Calculated properties

1. InSe, two-dimensional structure, uniaxially strained in-plane by +0.8%, normal to a shortest lattice vector: DFT-PBE mean distance to the closest neighbouring atom 2.685 Å, thickness excluding van der Waals radii 5.363 Å, shortest bond length from Se to its first coordination sphere 2.685 Å, longest Se bond length in the first coordination shell 2.689 Å, in-plane lateral strain -0.210 %